r2SCAN+rVV10 run on isolated slab with 6 metal-atom layers built from bulk non-polar Pbcn Hf0.5Zr0.5O2 in the (100) orientation, 4.9 × 5.7 × 5.2 Å cell setting, Hf/Zr ordered in alternate layers, substitutional NH on 1 O site(s) per 30 Å² of each surface (remark: not checked against measurements; it may have no barrier to the lower form; only metastable) finished: σ_surf along the 5.21 Å cell vector (tension-positive convention) = 0.77 N/m, in-plane surface stress normal to the 5.21 Å lattice vector (positive = tensile) = 6.03 N/m, magnitude of the shear component of the surface stress along the 5.21 Å axis = 0.16 N/m